DFT results

Compound & Space group & Case & Method & Remark & Result \\
\hline
La2Au2Ga & P4/mbm & (100) surface, 7.9 Å film & GGA-PBEsol & doubtful & density of states N(E) averaged over approximately EF ± 0.2 eV 0.919 states/eV per atom \\
AgAl7 & R-3m & (11-20) surface, 5.7 Å film & HSEsol & doubtful & density of states N(E) averaged over approximately EF ± 0.2 eV 0.364 states/eV per atom \\
tetragonal Zn3Zr2Sc & P4/mmm & (101) surface plane, t_film = 12.4 Å & HSE & - & density of states N(E) averaged over approximately EF ± 0.2 eV 0.576 states/eV per atom \\
NbW & Cmmm & (010) surface, 4.5 Å film & r2SCAN+rVV10 & - & density of states N(E) averaged over approximately EF ± 0.2 eV 1.157 states/eV per atom \\
rhombohedral Al3Fe8 & R-3m & (10-11) surface plane, t_film = 10.3 Å & r²SCAN & - & density of states N(E) averaged over approximately EF ± 0.2 eV 0.637 states/eV per atom; spin polarization P close to the Fermi level -45.34 %; max. atomic spin moment ms 2.860 μ_B \\
PdNiGeSi & Pmn21 & (100) surface, 10.0 Å film & r²SCAN & - & density of states N(E) averaged over approximately EF ± 0.2 eV 0.326 states/eV per atom \\
RuNi2Cu & P4/mmm & (110) surface, 3.6 Å film & BEEF-vdW & - & density of states N(E) averaged over approximately EF ± 0.2 eV 1.280 states/eV per atom \\
hexagonal In3FeSc3Ge2 & P-62m & (10-10) surface plane, t_film = 12.2 Å & r²SCAN & - & density of states N(E) averaged over approximately EF ± 0.2 eV 0.545 states/eV per atom \\